Task: estimate the BEEF-vdW result for triclinic Ga6AlAs4Sb3 (P1, No. 1).
Answer: calculated largest energy gap near the Fermi level 0.230 eV and calculated energy separation between the highest filled and lowest empty states 0.230 eV

Q: What does MACE-MPA-0 (machine-learned potential) give for a Hf atom occupying an Y lattice site (Hf_Y) in rhombohedral LaYSeS (R3m, No. 160) (substituted fraction x = 1/7)?
A: The substitutional energy is 1.87 eV.

Q: What does HSE06 hybrid DFT give for the (010) face of monoclinic Cs2SrSn2Se4 (C2/m, No. 12) (thickness t = 4.2 Å) (remark: doubtful: the cells may differ in a second way, such as a distortion that only some of them made, so their differences needn't come from the stated change)?
A: The calculated band gap is 1.81 eV.

Task: estimate the TM result for orthorhombic Ti4BN2 (Cmcm, No. 63).
Answer: density of states N(E) averaged over approximately E_F ± 0.4 eV 0.472 states/eV per atom

Q: What does r2SCAN+D3(BJ) give for the (010) surface of Li3OsO4 (C2/m) (4.3 Å film) (remark: not the ground state)?
A: The work function is 4.49 eV.

Task: estimate the HSE06 hybrid DFT result for monoclinic SbVO4 (P21/c, No. 14) (remark: not the ground state; doubtful: it includes the strain energy of another functional's geometry).
Answer: ΔH_f -2.02 eV/atom

Task: estimate the HSE06 hybrid DFT result for the (110) face of tetragonal V8Au (I4/mmm, No. 139) (thickness t = 18.8 Å).
Answer: calculated band gap 0.00 eV

Q: What does DFT-LDA give for trigonal Mg2CdZn3S6 (P31m, No. 157) (remark: doubtful: it includes the strain energy of another functional's geometry)?
A: The ΔH_f is -1.05 eV/atom.